- bare Mo(110) vs. methylated a-SiO2 as a SiOCH model (2.8 nm⁻² Si-CH3, 1.4 nm⁻² OH), initial uptake of bis(ethylcyclopentadienyl)ruthenium after the inhibitor ethanol (100 Pa; a layer with a one-molecule gap in each cell wherever it stays), precursor pressure at the surface 10 Pa: transition-state theory on rev-vdW-DF2//r2SCAN+rVV10 (no better than guessing on published processes) (remark: this method missed its lab check on sticking probabilities; first steps on ideal surfaces, not a film's selectivity; one patch of a glass that a learned potential made; the limits are for a further step that takes 1 s or no time; the slab may have a lower form; this approach missed its lab check on selectivity; uptake on Mo(110) is rough; uptake on SiOCH is rough) lower bound on the base-10 logarithm of the uptake rate on Mo(110) relative to SiOCH at 150 °C 9.0, upper limit of log10 of the uptake rate on Mo(110) over that on SiOCH at 150 °C 11.9